Computed values

Ba4Mg2MnMo2O18Sr2Ti (No. 71) by r2SCAN+U -> formation energy -2.88 eV/atom
Fe2O10Se3 (No. 15) by r2SCAN+U -> formation energy -1.11 eV/atom
Ir3OsS3Sb3Te2 (No. 4) by r2SCAN+rVV10 -> formation energy -0.44 eV/atom
C14 Be2W by DFT (PBEsol) -> formation energy -0.29 eV/atom